First-principles data

Q: What does HSE03 give for ordered In0.5GaAl0.5O3(11-20) (space group R-3, No. 148) (10.3 Å film) (remark: doubtful: it includes the strain energy of another functional's geometry)?
A: The surface energy σ is 1.24 J/m^2.

Q: What does PBEsol give for MnAgAl2(1 1 0) (space group P4/mmm, No. 123) (9.8 Å film)?
A: The surface energy σ is 1.63 J/m^2.

Q: What does HSE06 give for CsBr3(0 0 1) (space group Pnma, No. 62) (14.3 Å film)?
A: The surface energy σ is 0.06 J/m^2.

Task: estimate the WC result for Cd2ZnSe3(10-10) (space group P31m, No. 157) (12.6 Å film) (remark: doubtful: it includes the strain energy of another functional's geometry).
Answer: surface energy σ 0.36 J/m^2